{"formula": "(11-20)-oriented CdSnS2 surface", "sg": "#186", "case": "6.0 Å thick film", "xc": "HSE06", "calculated energy band gap [eV]": 2.52}
{"formula": "Y8CoAg2", "sg": "#12", "xc": "vdW-DF2", "calculated energy band gap [eV]": 0.00}
{"formula": "MgNi4As2", "sg": "P42/mnm", "case": "(001) surface, 5.5 Å film", "xc": "HSE06", "calculated energy band gap [eV]": 0.00}
{"formula": "(001)-oriented Ni2Cu surface", "sg": "#15", "case": "10.1 Å thick film", "xc": "r2SCAN", "calculated energy band gap [eV]": 0.00}